Task: estimate the r²SCAN+rVV10 result for vacancy-compensated Y-doped Pca2₁ HfO2, Y on 6.25% of cation sites and vacancies on 1.56% of O sites (ε = -1% (biaxial), (111) film, Hf30Y2O63 SQS supercell, uniform P reversal, spacer and polar layers trading places) (remark: not checked against measurements).
Answer: polarisation switching barrier 66.3 meV per formula unit, E_reversed − E_initial (dopants fixed in place) 17.3 meV per formula unit, P_sp (half the switching charge along c) 51.4 μC/cm² and OOP spontaneous polarization 30.3 μC/cm²

Q: What does HSE06 on r²SCAN+rVV10 geometries give for vacancy-compensated Mg-doped Pca2₁ Hf0.25Zr0.75O2, Mg on 3.12% of cation sites and vacancies on 1.56% of O sites (unstressed, one Zr24Hf7MgO63 SQS, uniform polarization inversion, polar → tetragonal → reversed polar) (remark: not checked against measurements)?
A: The polarisation switching barrier is 37.4 meV per formula unit.

Task: estimate the r²SCAN+rVV10 result for polar orthorhombic (Pca21) Hf0.5Zr0.5O2 with Y on 6.25% of the cation sites and H on 3.12% of the anion sites (unstressed, one Hf15Zr15Y2O62H2 SQS, uniform polarization inversion, SA-type oxygen displacement across the cation planes, Pbcm structure on the path) (remark: not checked against measurements).
Answer: polarisation switching barrier 141.2 meV per formula unit, E_reversed − E_initial (dopants fixed in place) 1.5 meV per formula unit and P_sp (half the switching charge along c) 66.1 μC/cm²

Q: What does HSE06 on r²SCAN+rVV10 geometries give for cation-codoped polar orthorhombic ZrO2 containing Sc (6.25% of cation sites) and V (6.25% of cation sites) (zero stress, single Zr28Sc2V2O64 SQS cell, homogeneous polarization switching with polar and spacer layers interchanged) (remark: not checked against measurements)?
A: The polarisation switching barrier is 14.5 meV per formula unit.

Task: estimate the r²SCAN+rVV10 result for Ti-substituted Pca2₁ Hf0.5Zr0.5O2, 12.5% of cation sites ((111) film, 0% biaxial strain, Hf14Zr14Ti4O64 SQS cell, homogeneous polarization switching via Pbcm with O crossing the cation planes) (remark: not checked against measurements).
Answer: polarisation switching barrier 121.3 meV per formula unit, E_reversed − E_initial (dopants fixed in place) 0.9 meV per formula unit, P_sp (half the switching charge along c) 69.8 μC/cm² and OOP spontaneous polarization 40.7 μC/cm²

Task: estimate the DFT-r2SCAN result for vacancy-compensated Zn-doped Pca2₁ Hf0.5Zr0.5O2, Zn on 3.12% of cation sites and vacancies on 1.56% of O sites (ε = 0% (biaxial), (111) film, Zr16Hf15ZnO63 SQS supercell, uniform P reversal, spacer and polar layers trading places) (remark: not checked against measurements).
Answer: polarisation switching barrier 53.5 meV per formula unit, E_reversed − E_initial (dopants fixed in place) 17.1 meV per formula unit and P_sp (half the switching charge along c) 48.0 μC/cm²

Task: estimate the r²SCAN+rVV10 result for polar orthorhombic (Pca21) HfO2 with Sc on 6.25% of the cation sites and W on 3.12% of the cation sites (stress-free, one quasi-random Hf29Sc2WO64 cell, lowest unconstrained path found for polarization reversal in 32 formula units) (remark: not checked against measurements).
Answer: polarisation switching barrier 58.3 meV per formula unit

Task: estimate the DFT-r2SCAN result for wurtzite GaN with Sr on 8.33% of the cation sites and Hf on 8.33% of the cation sites (stress-free, one quasi-random Ga40Sr4Hf4N48 cell, lowest unconstrained path found for polarization reversal in 48 formula units) (remark: not checked against measurements).
Answer: polarisation switching barrier 84.8 meV per formula unit

Task: estimate the DFT-PBEsol result for cation-codoped polar orthorhombic Hf0.5Zr0.5O2 containing Ba (6.25% of cation sites) and Nb (12.5% of cation sites) (zero stress, single Hf13Zr13Nb4Ba2O64 SQS cell, homogeneous polarization switching with polar and spacer layers interchanged) (remark: not checked against measurements; another path to the same state is lower).
Answer: polarisation switching barrier 63.7 meV per formula unit

Task: estimate the HSE06 on r²SCAN+rVV10 geometries result for polar orthorhombic (Pca21) ZrO2 with V on 12.5% of the cation sites and N on 6.25% of the anion sites (unstressed, one Zr28V4O60N4 SQS, uniform polarization inversion, polar → tetragonal → reversed polar) (remark: not checked against measurements; the polar phase is strongly distorted; a more distorted form of the stress-free polar phase is lower).
Answer: polarisation switching barrier 63.2 meV per formula unit

Q: What does DFT-r2SCAN give for polar orthorhombic (Pca21) ZrO2 with C on 1.56% of the anion sites and compensating vacancies on 1.56% of the O sites (stress-free, Zr32CO62 cell, uniform polarization reversal with the polar and spacer layers swapping roles) (remark: not checked against measurements)?
A: The polarisation switching barrier is 30.0 meV per formula unit, the E_reversed − E_initial (dopants fixed in place) is 14.8 meV per formula unit and the P_sp (half the switching charge along c) is 46.1 μC/cm².

Q: What does DFT-PBEsol give for wurtzite GaN with Be on 12.5% of the cation sites and Hf on 12.5% of the cation sites (stress-free, one quasi-random Ga36Be6Hf6N48 cell, lowest unconstrained path found for polarization reversal in 48 formula units) (remark: not checked against measurements)?
A: The polarisation switching barrier is 85.0 meV per formula unit.